r2SCAN+rVV10, against HSE06's band edges predicts that a Sn substitutional on Se in cinnabar-type HgSe in P3221 has a donor CTL below the CB minimum of 0.69 eV, an EA − EV of 0.78 eV and a depth ΔE of the deepest defect level from the closer of Ec and Ev of 0.69 eV.
r2SCAN, against HSE06's band edges predicts that a Mg substitutional on In in bixbyite In2O3 in Ia-3 has a donor CTL below the CB minimum of 1.49 eV, an EA − EV of 1.11 eV, a depth ΔE of the deepest defect level from the closer of Ec and Ev of 1.11 eV, a defect luminescence band maximum of 0.55 eV and a classical carrier capture barrier ΔEb of 0.07 eV.